Relaxed structures from a DFT study of these cases:
- an O vacancy with added 2 F near the interface of SiO2 on Si(001) (model 2)
- an O vacancy near the interface of SiO2 on Si(001) (model 2)

They can include metastable forms and reference structures, such as a clean host or a free molecule. Learned potentials proposed many of the starting structures, and made any amorphous part.

A periodic cell (F2H6O83Si167), relaxed in r2SCAN:
258
Lattice="12.1738 0 0 0 12.1738 0 0.0833 -0.0539 29.9199" pbc="T T T"
H 12.121 8.182 0.056
Si 9.068 6.953 0.208
Si 7.024 10.748 0.536
Si 4.113 5.25 0.667
O 7.849 7.934 0.663
Si 0.934 0.407 0.815
O 8.604 5.576 0.923
H 3.525 1.236 1.115
Si 10.061 3.01 1.087
O 3.867 6.801 1.057
Si 11.163 7.757 1.091
O 2.044 11.422 1.142
Si 4.911 1.763 1.217
Si 0.025 4.099 1.216
Si 10.907 11.643 1.256
Si 7.313 8.843 1.939
O 2.986 9.1 1.884
Si 6.143 0.054 2.209
Si 8.733 4.592 2.228
Si 1.132 2.335 2.294
Si 4.736 3.76 2.371
Si 3.54 7.65 2.414
Si 9.917 1.151 2.476
Si 12.053 6.068 2.462
Si 10.991 9.656 2.465
Si 2.512 10.563 2.454
Si 6.738 4.275 3.535
Si 5.586 8 3.509
Si 7.925 0.662 3.632
Si 9.028 9.189 3.619
Si 4.351 11.496 3.614
Si 2.955 3.005 3.678
Si 1.795 6.675 3.702
Si 10.271 5.46 3.819
Si 0.635 10.221 3.826
Si 11.642 1.814 3.869
Si 6.128 6.126 4.902
Si 3.675 1.163 4.974
Si 7.306 2.478 4.989
Si 9.635 7.35 5.044
Si 4.936 9.713 5.017
Si 8.485 10.994 5.016
Si 2.39 4.837 5.05
Si 0.044 12.107 5.12
Si 10.969 3.656 5.154
Si 1.219 8.428 5.167
Si 4.289 5.474 6.313
Si 1.887 0.564 6.41
Si 5.485 1.828 6.351
Si 9.109 3.034 6.423
Si 7.856 6.707 6.411
Si 11.497 7.885 6.432
Si 3.099 9.089 6.403
Si 6.7 10.36 6.408
Si 10.332 11.538 6.396
Si 0.615 4.27 6.483
Si 6.091 0.012 7.743
Si 4.88 3.652 7.724
Si 3.677 7.266 7.748
Si 9.74 1.191 7.754
Si 1.248 2.397 7.767
Si 8.498 4.872 7.767
Si 12.139 6.086 7.817
Si 7.278 8.536 7.778
Si 10.931 9.728 7.776
Si 2.47 10.919 7.764
Si 7.927 0.583 9.106
Si 11.583 1.777 9.114
Si 3.061 3.028 9.122
Si 6.689 4.244 9.131
Si 1.828 6.709 9.123
Si 5.461 7.913 9.137
Si 9.11 9.13 9.135
Si 0.612 10.331 9.108
Si 4.272 11.574 9.11
Si 10.317 5.457 9.157
Si 3.653 1.191 10.505
Si 7.306 2.383 10.467
Si 10.945 3.593 10.466
Si 2.436 4.866 10.459
Si 6.097 6.091 10.484
Si 9.721 7.316 10.489
Si 1.213 8.534 10.5
Si 4.843 9.761 10.475
Si 8.535 10.962 10.506
Si 12.194 12.134 10.506
Si 5.497 1.772 11.846
Si 9.128 2.961 11.831
Si 0.599 4.236 11.795
Si 4.266 5.472 11.82
Si 6.668 10.382 11.806
Si 1.841 0.545 11.897
Si 7.913 6.726 11.857
Si 11.537 7.935 11.851
Si 3.024 9.184 11.863
Si 10.379 11.538 11.893
Si 4.929 3.631 13.148
Si 8.521 4.826 13.112
Si 12.108 6.059 13.125
Si 3.654 7.329 13.133
Si 1.246 2.429 13.159
Si 7.288 8.614 13.17
Si 9.754 1.173 13.268
Si 10.968 9.725 13.31
Si 6.037 12.12 13.26
Si 2.406 10.913 13.38
Si 1.786 6.688 14.38
Si 3.129 2.97 14.466
Si 6.742 4.265 14.515
Si 10.28 5.455 14.502
Si 5.476 7.956 14.49
Si 7.877 0.53 14.595
Si 11.632 1.873 14.565
Si 9.054 9.243 14.611
Si 4.272 11.477 14.749
Si 0.566 10.278 14.808
Si 2.639 4.923 15.617
Si 9.273 7.213 15.736
Si 7.443 2.461 15.835
Si 6.3 6.196 15.787
Si 11.06 3.737 15.943
Si 3.705 1.249 15.978
Si 1.085 8.213 16.022
Si 12.155 0.115 16.051
Si 4.828 9.544 16.118
Si 8.465 11 16.161
O 7.801 6.705 16.379
Si 4.225 5.986 17.037
Si 0.911 4.371 17.056
Si 11.158 7.435 17.107
Si 5.627 1.989 17.191
Si 9.378 2.633 17.213
Si 10.101 0.269 17.282
Si 3.178 8.166 17.289
Si 1.866 0.717 17.375
Si 6.724 9.953 17.547
F 10.899 6.033 17.885
O 5.415 3.346 18.068
F 1.055 5.651 18.084
H 2.257 11.672 18.13
O 6.089 0.852 18.247
O 11.21 8.504 18.326
Si 1.6 2.764 18.553
O 9.064 3.369 18.664
Si 4.307 4.337 18.715
O 3.011 8.505 18.89
Si 6.047 11.622 19.034
O 3.018 3.407 19.078
Si 7.269 8.38 19.335
O 8.833 7.855 19.389
O 9.692 10.265 19.433
O 6.262 7.094 19.481
Si 10.181 8.746 19.545
Si 10.426 11.709 19.481
O 4.544 11.422 19.622
O 0.541 2.831 19.787
O 12.011 11.656 19.887
O 4.883 4.92 20.11
Si 8.898 3.247 20.272
O 7.087 11.734 20.279
Si 2.956 8.322 20.498
O 7.857 2.053 20.592
H 7.041 9.186 20.558
O 9.654 0.239 20.721
Si 5.39 6.355 20.652
O 2.303 0.024 20.773
O 10.348 2.945 20.919
O 11.016 8.604 20.901
O 8.269 4.548 21.011
O 4.091 7.268 20.996
O 1.468 7.893 20.952
Si 3.647 11.289 20.957
Si 8.096 0.533 21.079
Si 11.92 2.731 21.187
O 3.257 9.745 21.186
Si 0.734 12.084 21.184
Si 12.21 7.873 21.702
O 0.139 1.282 21.793
O 11.731 6.338 21.788
O 6.314 6.016 21.946
O 4.528 11.747 22.222
O 0.18 3.827 22.275
Si 7.349 4.817 22.332
O 0.674 10.948 22.304
H 7.888 0.368 22.52
O 6.591 3.446 22.777
Si 12.034 5.256 22.935
O 0.089 8.602 23.16
O 8.251 5.254 23.611
Si 12.223 10.176 23.56
O 1.164 5.776 23.714
Si 4.587 0.022 23.766
O 4.962 1.587 23.755
O 10.717 10.736 23.785
O 10.832 5.262 23.998
Si 6.113 2.65 24.107
O 3.134 11.918 24.425
Si 9.439 4.786 24.616
O 5.705 11.399 24.604
O 9.537 3.17 24.718
O 7.325 1.843 24.836
O 8.205 10.642 24.758
O 6.323 8.881 24.944
O 0.97 10.451 24.871
O 3.241 5.216 25.028
O 5.611 6.352 24.96
Si 9.726 11.091 25.018
O 5.49 3.739 25.114
O 9.667 0.533 25.224
Si 1.655 5.399 25.19
Si 6.723 10.396 25.334
Si 8.832 1.909 25.438
Si 4.748 5.101 25.513
Si 2.386 10.963 25.487
O 0.98 3.971 25.608
Si 6.059 7.603 25.878
O 3.329 9.705 25.872
O 9.236 5.452 26.083
O 1.275 6.619 26.191
O 10.302 10.174 26.218
O 2.918 2.44 26.562
O 7.402 7.247 26.706
O 0.455 1.552 26.815
Si 1.384 2.905 26.767
O 4.876 7.914 26.937
O 2.14 11.735 26.883
O 8.774 2.229 27.019
O 6.666 10.549 26.966
O 4.735 5.173 27.13
H 3.634 2.657 27.17
Si 8.295 6.026 27.27
Si 3.741 8.998 27.28
O 12.021 8.504 27.494
Si 1.095 7.432 27.583
Si 11.123 9.871 27.566
Si 0.899 0.225 27.669
O 7.315 4.82 27.757
O 11.993 11.212 27.849
O 2.432 8.295 27.918
O 5.441 2.925 28.08
O 1.151 3.691 28.145
Si 5.782 4.517 28.157
O 5.506 0.301 28.261
O 4.417 10.061 28.313
Si 5.833 10.873 28.348
O 9.281 0.149 28.493
Si 8.878 1.719 28.533
O 9.16 6.598 28.52
O 0.927 6.28 28.73
O 9.998 9.781 28.756
Si 5.866 1.68 29.041
O 1.273 0.737 29.164
O 7.46 1.822 29.298
Si 1.317 4.789 29.296
O 9.882 2.647 29.396
O 5.504 5.127 29.619
Si 9.39 11.09 29.581
O 2.889 4.723 29.749

A periodic cell (F2H6O83Si167, charge +1, net moment 1 μB), relaxed in r2SCAN:
258
Lattice="12.1738 0 0 0 12.1738 0 0.0833 -0.0539 29.9199" pbc="T T T"
H 12.127 8.179 0.071
Si 9.062 6.945 0.205
Si 7.01 10.744 0.535
Si 4.103 5.245 0.672
O 7.848 7.925 0.676
Si 0.921 0.402 0.824
O 8.601 5.567 0.923
H 3.511 1.231 1.126
Si 10.051 3.002 1.09
O 3.858 6.795 1.072
Si 11.155 7.751 1.093
Si 4.899 1.756 1.22
Si 0.015 4.092 1.221
O 2.027 11.416 1.16
Si 10.894 11.638 1.266
Si 7.302 8.842 1.936
O 2.966 9.093 1.906
Si 6.132 0.046 2.212
Si 8.723 4.587 2.229
Si 1.119 2.329 2.303
Si 4.725 3.753 2.374
Si 3.528 7.644 2.424
Si 9.902 1.144 2.486
Si 12.041 6.062 2.465
Si 10.974 9.647 2.47
Si 2.496 10.559 2.468
Si 6.726 4.271 3.536
Si 5.578 7.998 3.52
Si 7.91 0.658 3.64
Si 9.011 9.186 3.632
Si 4.341 11.495 3.623
Si 2.944 3 3.682
Si 1.776 6.667 3.714
Si 10.258 5.456 3.823
Si 0.611 10.219 3.841
Si 11.628 1.813 3.876
Si 6.117 6.123 4.902
Si 3.662 1.16 4.981
Si 7.291 2.476 4.994
Si 9.621 7.344 5.046
Si 4.921 9.71 5.023
Si 8.47 10.992 5.026
Si 2.38 4.83 5.056
Si 0.023 12.104 5.135
Si 10.957 3.654 5.162
Si 1.205 8.422 5.173
Si 4.273 5.48 6.313
Si 1.872 0.57 6.418
Si 5.469 1.832 6.355
Si 9.091 3.038 6.429
Si 7.837 6.706 6.416
Si 11.476 7.888 6.442
Si 3.08 9.095 6.412
Si 6.684 10.364 6.418
Si 10.313 11.543 6.415
Si 0.598 4.274 6.489
Si 4.865 3.66 7.72
Si 6.073 0.016 7.75
Si 9.719 1.199 7.769
Si 1.233 2.403 7.775
Si 8.485 4.875 7.771
Si 12.128 6.09 7.822
Si 3.661 7.267 7.751
Si 7.261 8.532 7.779
Si 10.915 9.727 7.79
Si 2.453 10.921 7.775
Si 7.902 0.595 9.12
Si 11.564 1.792 9.122
Si 3.045 3.052 9.118
Si 6.664 4.254 9.13
Si 1.809 6.724 9.129
Si 5.439 7.922 9.139
Si 9.086 9.132 9.142
Si 0.598 10.342 9.123
Si 4.258 11.588 9.12
Si 10.296 5.47 9.162
Si 3.643 1.219 10.494
Si 7.275 2.401 10.474
Si 10.929 3.61 10.473
Si 2.42 4.883 10.465
Si 6.075 6.098 10.48
Si 9.706 7.32 10.499
Si 1.199 8.539 10.514
Si 4.831 9.763 10.482
Si 8.51 10.961 10.506
Si 12.175 12.147 10.513
Si 9.098 2.98 11.829
Si 0.576 4.269 11.803
Si 4.242 5.495 11.828
Si 6.652 10.393 11.82
Si 1.836 0.588 11.877
Si 5.462 1.807 11.866
Si 7.879 6.734 11.852
Si 11.518 7.956 11.863
Si 3.014 9.199 11.87
Si 10.354 11.533 11.886
Si 8.488 4.842 13.114
Si 12.09 6.086 13.148
Si 9.708 1.166 13.236
Si 1.231 2.46 13.151
Si 4.889 3.668 13.179
Si 3.647 7.343 13.155
Si 7.284 8.612 13.179
Si 10.96 9.74 13.328
Si 2.414 10.964 13.341
Si 6.011 12.141 13.258
Si 1.764 6.731 14.405
Si 11.59 1.853 14.497
Si 3.071 3.033 14.509
Si 6.715 4.284 14.541
Si 10.245 5.461 14.503
Si 5.474 7.975 14.511
Si 7.842 0.544 14.594
Si 9.046 9.219 14.63
Si 0.604 10.363 14.761
Si 4.255 11.508 14.751
Si 2.556 4.98 15.695
Si 10.956 3.665 15.85
Si 6.311 6.219 15.819
Si 9.316 7.179 15.805
Si 7.398 2.462 15.852
Si 12.131 0.155 16.018
Si 3.662 1.278 15.973
Si 1.188 8.355 15.995
Si 4.844 9.579 16.13
Si 8.442 11.006 16.142
O 7.818 6.7 16.425
F 10.903 9.635 16.899
Si 0.69 4.397 16.995
Si 11.207 8.032 17.034
Si 4.207 6.025 17.063
Si 5.572 1.991 17.205
Si 9.337 2.594 17.222
Si 10.082 0.253 17.267
Si 3.217 8.223 17.324
Si 1.807 0.813 17.359
Si 6.731 9.957 17.559
F 0.261 5.724 17.84
O 5.341 3.346 18.078
H 2.189 11.802 18.171
O 6.033 0.853 18.256
Si 1.497 2.869 18.537
O 11.154 7.835 18.644
O 9.089 3.367 18.667
Si 4.263 4.367 18.724
O 3.004 8.526 18.924
O 2.918 3.511 19.04
Si 6.012 11.612 19.03
O 9.858 10.093 19.282
Si 7.171 8.391 19.412
Si 10.459 11.588 19.427
O 6.16 7.104 19.495
O 8.703 7.84 19.616
O 4.516 11.391 19.622
Si 10.151 8.564 19.684
O 0.479 2.865 19.797
O 12.037 11.614 19.862
O 4.837 4.903 20.133
Si 8.885 3.206 20.273
O 7.058 11.694 20.269
O 7.876 1.979 20.547
Si 2.926 8.328 20.536
H 6.835 9.223 20.59
O 9.637 0.073 20.66
Si 5.331 6.339 20.684
O 2.297 0 20.79
Si 8.11 0.461 21.049
O 10.311 2.886 20.957
O 8.234 4.502 20.998
O 4.02 7.231 21.039
O 1.416 7.946 20.957
Si 3.645 11.276 20.978
O 10.931 8.612 21.081
Si 11.889 2.705 21.209
O 3.272 9.732 21.237
Si 0.726 12.047 21.18
O 0.125 1.25 21.775
O 11.754 6.321 21.805
Si 12.194 7.872 21.773
O 6.293 5.995 21.948
O 4.537 11.761 22.224
O 0.146 3.795 22.303
Si 7.329 4.792 22.327
O 0.651 10.915 22.304
H 7.928 0.32 22.495
O 6.573 3.421 22.771
Si 12.029 5.234 22.954
O 0.125 8.58 23.238
O 8.243 5.229 23.598
Si 12.22 10.166 23.587
O 1.166 5.744 23.726
Si 4.583 0.02 23.776
O 4.944 1.587 23.782
O 10.71 10.717 23.8
O 10.821 5.263 24.009
Si 6.109 2.638 24.115
O 3.13 11.907 24.43
Si 9.427 4.777 24.616
O 5.702 11.396 24.611
O 9.536 3.162 24.73
O 7.326 1.828 24.83
O 8.2 10.633 24.771
O 0.957 10.478 24.895
O 3.239 5.183 25.043
O 5.598 6.351 24.962
O 6.311 8.877 24.952
Si 9.722 11.081 25.029
O 5.511 3.739 25.126
O 9.667 0.524 25.234
Si 1.655 5.376 25.204
Si 6.716 10.39 25.34
Si 8.829 1.898 25.441
Si 4.75 5.091 25.521
Si 2.383 10.965 25.502
O 0.969 3.956 25.626
Si 6.046 7.599 25.884
O 3.316 9.698 25.883
O 9.215 5.448 26.08
O 1.278 6.601 26.201
O 10.294 10.17 26.237
O 2.907 2.417 26.585
O 7.385 7.24 26.717
O 0.443 1.536 26.829
Si 1.374 2.887 26.781
O 4.864 7.907 26.946
O 2.147 11.734 26.902
O 8.756 2.215 27.025
O 6.656 10.543 26.974
O 4.738 5.169 27.139
H 3.627 2.661 27.177
Si 8.285 6.022 27.272
Si 3.728 8.989 27.288
O 12.012 8.487 27.501
Si 1.089 7.419 27.587
Si 11.121 9.858 27.576
Si 0.896 0.212 27.68
O 7.316 4.815 27.779
O 2.422 8.284 27.931
O 11.998 11.192 27.87
O 5.439 2.922 28.092
O 1.141 3.673 28.162
Si 5.781 4.513 28.167
O 5.489 0.294 28.269
O 4.404 10.051 28.325
Si 5.816 10.867 28.347
O 9.28 0.138 28.5
Si 8.868 1.706 28.536
O 9.156 6.598 28.52
O 0.913 6.27 28.739
O 9.998 9.768 28.773
Si 5.859 1.671 29.044
O 1.263 0.731 29.178
O 7.453 1.799 29.311
Si 1.307 4.781 29.3
O 9.871 2.635 29.403
O 5.496 5.123 29.63
Si 9.383 11.079 29.583
O 2.877 4.718 29.762

A periodic cell (F2H6O83Si167, charge +2), relaxed in r2SCAN:
258
Lattice="12.1738 0 0 0 12.1738 0 0.0833 -0.0539 29.9199" pbc="T T T"
H 12.131 8.172 0.075
Si 9.063 6.93 0.201
Si 7.005 10.735 0.527
Si 4.106 5.239 0.668
O 7.851 7.908 0.686
Si 0.922 0.394 0.82
O 8.608 5.55 0.92
H 3.513 1.224 1.13
Si 10.057 2.99 1.089
O 3.864 6.788 1.08
Si 11.154 7.739 1.089
Si 4.902 1.748 1.215
Si 0.02 4.081 1.214
O 2.025 11.407 1.166
Si 10.892 11.629 1.265
Si 7.301 8.837 1.93
O 2.961 9.082 1.919
Si 6.134 0.036 2.208
Si 8.726 4.575 2.228
Si 1.123 2.321 2.301
Si 4.729 3.745 2.37
Si 3.53 7.635 2.426
Si 9.901 1.13 2.489
Si 12.043 6.05 2.461
Si 10.969 9.633 2.467
Si 2.494 10.552 2.47
Si 6.727 4.261 3.534
Si 5.581 7.99 3.528
Si 7.909 0.649 3.642
Si 9.007 9.178 3.637
Si 4.345 11.489 3.624
Si 2.948 2.991 3.678
Si 1.772 6.653 3.718
Si 10.261 5.446 3.824
Si 0.602 10.212 3.844
Si 11.629 1.808 3.874
Si 6.121 6.112 4.902
Si 3.665 1.151 4.983
Si 7.292 2.467 4.995
Si 9.621 7.333 5.044
Si 4.921 9.701 5.025
Si 8.468 10.982 5.03
Si 2.386 4.816 5.056
Si 0.019 12.094 5.137
Si 10.961 3.646 5.164
Si 1.204 8.41 5.171
Si 4.273 5.474 6.315
Si 1.872 0.569 6.416
Si 5.471 1.827 6.356
Si 9.09 3.033 6.428
Si 7.834 6.701 6.421
Si 11.471 7.883 6.444
Si 3.075 9.091 6.414
Si 6.682 10.361 6.424
Si 10.311 11.539 6.42
Si 0.6 4.27 6.491
Si 4.869 3.654 7.721
Si 6.072 0.01 7.756
Si 9.719 1.195 7.771
Si 1.237 2.397 7.777
Si 8.489 4.87 7.771
Si 12.133 6.084 7.822
Si 3.659 7.259 7.752
Si 7.259 8.525 7.782
Si 10.914 9.718 7.794
Si 2.449 10.913 7.777
Si 7.901 0.596 9.123
Si 11.564 1.793 9.12
Si 3.046 3.053 9.118
Si 6.662 4.255 9.13
Si 1.805 6.726 9.132
Si 5.432 7.922 9.141
Si 9.081 9.132 9.146
Si 0.597 10.343 9.125
Si 4.255 11.589 9.122
Si 10.293 5.471 9.161
Si 3.644 1.219 10.496
Si 7.277 2.403 10.474
Si 10.934 3.611 10.471
Si 2.422 4.881 10.465
Si 6.075 6.097 10.48
Si 9.707 7.316 10.503
Si 1.197 8.537 10.519
Si 4.826 9.758 10.488
Si 8.509 10.959 10.51
Si 12.175 12.147 10.513
Si 9.096 2.988 11.828
Si 0.573 4.275 11.804
Si 4.237 5.502 11.828
Si 6.648 10.4 11.822
Si 1.835 0.594 11.877
Si 5.462 1.813 11.867
Si 7.872 6.74 11.854
Si 11.514 7.964 11.866
Si 3.008 9.206 11.876
Si 10.354 11.539 11.886
Si 8.489 4.846 13.114
Si 12.089 6.09 13.148
Si 9.711 1.172 13.233
Si 1.232 2.464 13.15
Si 4.89 3.675 13.176
Si 3.645 7.344 13.161
Si 7.283 8.613 13.183
Si 10.959 9.746 13.33
Si 2.412 10.971 13.344
Si 6.011 12.146 13.258
Si 1.757 6.742 14.409
Si 11.588 1.863 14.497
Si 3.068 3.042 14.51
Si 6.707 4.295 14.543
Si 10.242 5.472 14.503
Si 5.467 7.988 14.514
Si 7.843 0.554 14.593
Si 9.045 9.233 14.63
Si 0.602 10.375 14.764
Si 4.255 11.517 14.751
Si 2.562 4.99 15.696
Si 7.402 2.472 15.848
Si 10.959 3.676 15.847
Si 6.311 6.229 15.822
Si 9.315 7.191 15.806
Si 12.129 0.165 16.02
Si 3.662 1.286 15.97
Si 1.185 8.367 15.998
Si 4.843 9.59 16.134
Si 8.439 11.015 16.146
O 7.817 6.711 16.42
F 10.899 9.648 16.893
Si 0.691 4.407 16.996
Si 11.203 8.047 17.036
Si 4.206 6.037 17.066
Si 5.574 1.999 17.206
Si 9.336 2.606 17.225
Si 10.081 0.263 17.274
Si 3.216 8.234 17.329
Si 1.808 0.822 17.359
Si 6.73 9.964 17.565
F 0.262 5.737 17.829
O 5.348 3.359 18.067
H 2.196 11.812 18.167
O 6.034 0.859 18.251
Si 1.5 2.877 18.54
O 11.148 7.843 18.642
O 9.085 3.383 18.662
Si 4.269 4.373 18.725
O 3.003 8.531 18.925
O 2.925 3.515 19.031
Si 6.009 11.621 19.035
O 9.855 10.099 19.278
Si 7.17 8.396 19.423
Si 10.457 11.592 19.436
O 6.158 7.111 19.498
O 8.701 7.847 19.62
O 4.512 11.401 19.619
Si 10.149 8.572 19.688
O 0.482 2.873 19.795
O 12.035 11.619 19.86
O 4.839 4.91 20.131
Si 8.883 3.215 20.271
O 7.058 11.701 20.268
O 7.876 1.984 20.532
Si 2.925 8.333 20.541
H 6.832 9.233 20.596
O 9.634 0.076 20.666
Si 5.331 6.345 20.691
O 2.295 0.005 20.784
O 10.311 2.888 20.945
O 8.232 4.508 20.998
O 4.018 7.236 21.039
O 1.415 7.95 20.954
Si 3.643 11.284 20.979
Si 8.107 0.471 21.052
O 10.934 8.62 21.081
Si 11.887 2.71 21.207
O 3.273 9.739 21.235
Si 0.725 12.051 21.18
O 0.123 1.254 21.77
O 11.752 6.326 21.805
Si 12.194 7.876 21.775
O 6.293 5.998 21.951
O 4.535 11.769 22.223
O 0.142 3.799 22.299
Si 7.33 4.795 22.331
O 0.652 10.917 22.302
H 7.919 0.337 22.497
O 6.577 3.423 22.775
Si 12.029 5.238 22.953
O 0.128 8.582 23.238
O 8.247 5.233 23.598
Si 12.221 10.168 23.586
O 1.17 5.743 23.722
Si 4.582 0.023 23.776
O 4.946 1.589 23.785
O 10.71 10.717 23.798
O 10.824 5.266 24.012
Si 6.112 2.639 24.118
O 3.13 11.91 24.431
Si 9.43 4.777 24.615
O 5.701 11.394 24.607
O 9.538 3.162 24.727
O 7.328 1.825 24.833
O 8.2 10.636 24.768
O 6.315 8.875 24.948
O 0.956 10.481 24.895
O 3.242 5.178 25.04
O 5.602 6.348 24.962
Si 9.723 11.081 25.027
O 5.516 3.737 25.134
O 9.671 0.523 25.235
Si 1.658 5.37 25.199
Si 6.717 10.389 25.333
Si 8.833 1.897 25.439
Si 4.752 5.09 25.52
Si 2.384 10.965 25.5
O 0.974 3.949 25.622
Si 6.049 7.598 25.881
O 3.315 9.696 25.88
O 9.217 5.445 26.08
O 1.28 6.592 26.201
O 10.293 10.168 26.236
O 2.904 2.393 26.582
O 7.387 7.242 26.718
O 0.44 1.531 26.831
Si 1.376 2.879 26.774
O 4.867 7.906 26.943
O 2.146 11.727 26.905
O 8.764 2.214 27.025
O 6.656 10.542 26.969
O 4.735 5.169 27.14
H 3.631 2.662 27.153
Si 8.285 6.02 27.267
Si 3.727 8.984 27.283
O 12.013 8.481 27.502
Si 1.091 7.414 27.583
Si 11.123 9.852 27.571
Si 0.894 0.206 27.678
O 7.317 4.814 27.779
O 2.424 8.278 27.929
O 11.995 11.188 27.876
O 5.44 2.921 28.092
O 1.148 3.667 28.157
Si 5.782 4.513 28.162
O 5.488 0.291 28.269
O 4.402 10.048 28.323
Si 5.81 10.864 28.335
O 9.278 0.131 28.502
Si 8.869 1.701 28.533
O 9.156 6.592 28.52
O 0.914 6.267 28.741
O 10 9.758 28.772
Si 5.862 1.67 29.037
O 1.261 0.724 29.179
O 7.455 1.795 29.31
Si 1.311 4.777 29.29
O 9.875 2.62 29.408
O 5.499 5.119 29.631
Si 9.383 11.067 29.575
O 2.876 4.715 29.768
